First-principles data

Crystal, System, Method, Remark, 0 K thermochemical threshold energy [eV]
gas-phase dissociative ionization e⁻ + Cu(dmap) → Cu⁺ + dmap + 2 e⁻, dmap: 1-dimethylamino-2-propoxo, ωB97M-V//ωB97X-D3(BJ), not checked against measurements, 10.82
the gas-phase dissociative electron attachment e⁻ + SbCl2(SH) → SbCl2 + SH⁻, -, CCSD(T)//ωB97X-D3(BJ), not checked against measurements, 0.32
gas-phase ion-pair formation e⁻ + TaF5(SMe2) → TaF4(SMe2)⁺ + F⁻ + e⁻, -, ωB97M-V//ωB97X-D3(BJ), not checked against measurements, 9.26
the gas-phase dissociative ionization e⁻ + Sc(SiH3)Cl2 → Sc(SiH3)Cl + Cl⁺ + 2 e⁻, -, CCSD(T)//ωB97X-D3(BJ), not checked against measurements, 18.32
the gas-phase ion-pair formation e⁻ + BF3(thf) → BF2(thf)⁺ + F⁻ + e⁻, thf: tetrahydrofuran, PBE0-D3(BJ)//ωB97X-D3(BJ), not checked against measurements, 8.66
formation of the CO⁺/FeBr(CO)⁻ ion pair in electron collisions with free FeBr(CO)2 molecules, -, B2GP-PLYP-D3(BJ)//ωB97X-D3(BJ), not checked against measurements; a ground state's spin is unsure; spin-contaminated, 13.49
the gas-phase dissociative electron attachment e⁻ + ZnF(acac) → Zn(acac)⁻ + F, acac: acetylacetonato, PBE0-D3(BJ)//ωB97X-D3(BJ), not checked against measurements, 3.86
the gas-phase dissociative electron attachment e⁻ + TaF4(SMe) → TaF4 + SMe⁻, -, B2GP-PLYP-D3(BJ)//ωB97X-D3(BJ), not checked against measurements, 1.64